Within r²SCAN+rVV10, the reaction B-C + H2 → B-H + H-C of one molecule with one B-C bond in amorphous SiBCN containing 8 atomic percent hydrogen (modeled as Si28B24N54C8H10) (at one 1.55 Å bond picked as typical, with the attacked B bonded to 2 N and 1 C, and the leaving C to 2 B and 2 Si at angles of 99°, 111° and 118° to the bond, with the molecule beside it, before it reacts) (remark: the glass is a bond-switching model) is found to have a B···C separation of the attacked centre and the leaving atom of 1.55 Å, a B(attacked)–H(attacking, from the molecule) distance of 2.67 Å, a H(attacking)–H(transferred) distance of 0.75 Å and a d(C_leaving–H_transferred) of 3.21 Å.